Calculated properties

Formula & Symmetry & Functional & Formation energy [eV per atom] \\
\hline
La₃Fe₂H₁₅ & No. 160 & r2SCAN & -0.44 \\